Computed values

Task: estimate the r2SCAN meta-GGA result for LiBe2BO4 (Pc).
Answer: net magnetic moment μ 0.0 μ_B/atom

Q: What does r2SCAN, for the best-conducting or the mean polarisation give for Ca3Sc2S5 (C2/m)?
A: The energy of the lowest-lying plasmon mode for the most conducting or the mean polarization is 1.78 eV.

Task: estimate the r2SCAN+U result for TiW18O38 (C2/m).
Answer: mean atomic volume 12 Å3/atom

Task: estimate the r2SCAN meta-GGA result for DyCoGa5 (P4/mmm).
Answer: mass density 8.04 g/cm3, ΔE vs. competing phases -4 meV/atom and DOS at E_F 0.25 per eV per atom